Calculated properties

crystal  space group  theory  calculated E$_{gap}$ [eV]
SrNi$_{2}$AsP  I4mm  HSE  0.00